Simulation summary

Calculations on Si on Hf's site next to Zr on Hf's site in monoclinic HfO2 (P21/c) (charge 0, C1 symmetry) with RPBE at r2SCAN's lattice (remark: the structure may be metastable in r2SCAN) yield an average Si–O bond length over 3 bonds to the defect Si of 1.687 Å.